With DFT (r2SCAN), we obtain for ZrTiNb (C2/m) a magnitude of e²qQ/h at the Ti site of 12.8 MHz, a highest-frequency Ti NQR line of 2.74 MHz, a V_zz(Nb) of 7.01 ×10²¹ V/m², a quadrupole asymmetry parameter for niobium of 0.16, a magnitude of e²qQ/h at the Nb site of 54.2 MHz and a highest-frequency Nb NQR line of 9.02 MHz. With DFT (r2SCAN), we obtain for ordered YMg0.5Zn0.5 (P4/mmm) an elastic constant C11 of 103 GPa, an elastic constant C12 of 8.0 GPa, an elastic constant C13 of 42.7 GPa, an elastic constant C33 of 74.7 GPa, an elastic constant C44 of 49.6 GPa and an elastic constant C66 of 17.8 GPa. Calculations on Ti5Sb3N (P6_3/mcm) with DFT (r2SCAN) yield a resistivity–mean free path product along the worst axis of 39.9 ×10⁻¹⁶ Ω m² and a spin polarization P of the electric current of -4 %. With r²SCAN+SOC, we obtain for ordered Sr0.25Ca0.75Se (Cmmm) a spin-orbit split-off energy of 0.40 eV, a VB spin splitting of 0.00 meV, a valence-band spin-splitting coefficient α of 0.00 eV Å, a conduction-band spin splitting Δ_c of 0.00 meV and a spin-splitting coefficient α_CB of 0.00 eV Å. Calculations on the 121Sb nuclear gamma resonance (NGR) spectrum of KSb(CO3)2 (C2/c) with DFT (r2SCAN) yield an antimony isomer shift referenced to InSb of -7.86 mm/s, an e²qQ for Sb of 12.95 mm/s, a V_zz(Sb) of -29.5 ×10²¹ V/m² and a quadrupole asymmetry parameter for antimony of 0.48. With DFT (r2SCAN), we obtain for Ba3SrTe2O9 (P-3m1) a 2p-projected electron count per O site in the occupied bands of 5.1 and an occupied O 2p band centre relative to E_F of -4.36 eV. With DFT (r2SCAN), we obtain for PtCu15Au4 (P4/mmm) a formation enthalpy of -0.07 eV/atom. Calculations on Li2Ba2CeO5 (C2/m) with r²SCAN+SOC yield a r2SCAN band gap with spin-orbit coupling of 2.34 eV. With r²SCAN+rVV10, we obtain for MnTaS4 (Pmn21) a calculated E_g (with SOC) of 0.00 eV. Calculations on C3H8MnN2O6 (Pna21) with r²SCAN+U+rVV10 yield a density of states effective mass for electrons of 8.0 m0, an effective conduction band density of states (300 K) of 5.7e+20 cm⁻³, a separation between the lowest conduction band and the next one of the same spin of 0.00 eV, a hole DOS effective mass of 30 m0, a N_v at 300 K of 4e+21 cm⁻³ and a spacing between the uppermost valence band and the next one of like spin of 0.00 eV. Calculations on Ba2Cu12Zn5 (R-3m) with DFT (r2SCAN) yield a plasma frequency ω_p of 4.36 eV, a √⟨v_F²⟩ of 4.79 ×10⁵ m/s, a ρλ of 13.5 ×10⁻¹⁶ Ω m², a minimum plasma frequency of 4.13 eV, a maximum plasma frequency of 4.77 eV and a ρλ product along the best axis of 11.8 ×10⁻¹⁶ Ω m². With r²SCAN+rVV10, we obtain for AcPdScTe3 (P2_1/m) an average volume per atom of 28.2 Å³ per atom. Calculations on La2Ag4Zn3Al (P-4m2) with DFT (r2SCAN) yield a resistivity–mean free path product along the worst axis of 24.0 ×10⁻¹⁶ Ω m². Calculations on Cr3Ga (Pm-3n) with DFT (r2SCAN) yield a mean Bader charge on chromium atoms of 0.27 e and a mean Bader charge on gallium atoms of -0.80 e. With r²SCAN+rVV10, we obtain for HfSnTe4 (Cmc2_1) an elastic constant C11 of 83.5 GPa, an elastic constant C12 of 14.5 GPa, an elastic constant C13 of 14.1 GPa, an elastic constant C22 of 28.0 GPa, an elastic constant C23 of 13.3 GPa and an elastic constant C33 of 64.1 GPa. Calculations on Li4NAt (Pbcm) with DFT (r2SCAN) yield a 2p-projected electron count per N site in the occupied bands of 4.9, a normalized first moment of the occupied N 2p projected density of states about the VBM of -0.35 eV, a 6p-projected electron count per At site in the occupied bands of 5.6 and a normalized first moment of the occupied At 6p projected density of states about the VBM of -2.69 eV. Calculations on TaNi2B2 (I4/mmm) with DFT (r2SCAN) yield an average volume per atom of 9.6 Å³ per atom. Calculations on ordered Ca3Sb0.5As1.5 (Cmc2_1) with r²SCAN+rVV10 yield a NN Ca–As separation of 2.87 Å and a NN Ca–Sb separation of 2.96 Å. Calculations on Co3Ga (Pmmn) with DFT (r2SCAN) yield an elastic constant C11 of 335 GPa, an elastic constant C12 of 116 GPa, an elastic constant C13 of 116 GPa, an elastic constant C22 of 335 GPa, an elastic constant C23 of 160 GPa and an elastic constant C33 of 275 GPa. With DFT (r2SCAN), we obtain for K2PbBe2F8 (R-3m) a dE_g/dP of 5.1 meV/GPa, a calculated slope of E_g versus the natural logarithm of volume of -0.25 eV, a calculated volume deformation potential of the minimum direct band gap of -0.43 eV and an inverse volume compressibility of 49.6 GPa. With DFT (r2SCAN), we obtain for Ti4Ni3Rh (R-3m) a plasma frequency ω_p of 3.44 eV, a √⟨v_F²⟩ of 2.38 ×10⁵ m/s, a ρλ of 10.9 ×10⁻¹⁶ Ω m², a minimum plasma frequency of 3.40 eV, a maximum plasma frequency of 3.45 eV and a ρλ product along the best axis of 10.7 ×10⁻¹⁶ Ω m². Calculations on TiCr5 (Cmmm) with DFT (r2SCAN) yield a Bader volume averaged over Ti sites of 10.8 Å³ and a Bader volume averaged over Cr sites of 14.2 Å³. With DFT (r2SCAN), we obtain for Mg7Sn5 (C2/m) a g(E_F) of 0.28 per eV per atom. With DFT (r2SCAN), we obtain for RbKZnH4 (Cmcm) a Bader volume averaged over Rb sites of 29.1 Å³, a Bader volume averaged over K sites of 23.4 Å³, a Bader volume averaged over Zn sites of 18.6 Å³ and a Bader volume averaged over H sites of 14.2 Å³. Calculations on CaCuO2 (Cmmm) with r²SCAN+U yield a magnetization M of 0.00 μB per atom. With DFT (r2SCAN), we obtain for Sc3MnNi8 (R3m) a magnetic moment at the Mn site of 4.03 μB. Calculations on Tl3PbCl5 (P4_1) with r²SCAN+rVV10 yield a density of states effective mass for electrons of 1.0 m0, an effective conduction band density of states (300 K) of 2.7e+19 cm⁻³, a ΔE to next CB of 0.10 eV, a hole eff. mass of 2.5 m0, a hole DOS effective mass of 4.6 m0 and a N_v at 300 K of 2.5e+20 cm⁻³. With DFT (r2SCAN), we obtain for TaPd12Ga3 (P4/mmm) a NN Pd–Ga separation of 2.67 Å, a Pd–Pd nearest-neighbor distance of 2.74 Å and a NN Ta–Pd separation of 2.74 Å. Calculations on Rb2Mn2C12O12·2H2O (P2_1/c) with r²SCAN+rVV10 yield a density of states effective mass for electrons of 15 m0, an effective conduction band density of states (300 K) of 1.5e+21 cm⁻³, a separation between the lowest conduction band and the next one of the same spin of 0.00 eV, a hole DOS effective mass of 20 m0, a N_v at 300 K of 2.2e+21 cm⁻³ and a spacing between the uppermost valence band and the next one of like spin of 0.00 eV. With r²SCAN+rVV10, we obtain for CdGa2Br2Cl2 (C2/m) a formation enthalpy of -0.87 eV/atom. Calculations on Cs2K(CO3)2 (C2/m) with DFT (r2SCAN) yield a Bader volume averaged over Cs sites of 35.0 Å³, a Bader volume averaged over K sites of 19.3 Å³, a Bader volume averaged over C sites of 3.1 Å³ and a Bader volume averaged over O sites of 17.4 Å³. Calculations on KMnCl3 (P4/mbm) with r²SCAN+U yield a shear modulus G of 17.3 GPa, an E of 44.5 GPa, a Poisson's ratio of 0.28, a D_calc of 2.66 g/cm^3, an inverse volume compressibility of 34.2 GPa and a universal anisotropy index (5G_V/G_R + K_V/K_R − 6) of 0.10. In the lab, KMnCl3 (tetragonal perovskite) shows a density of 2.67 g/cm³ (flotation in toluene).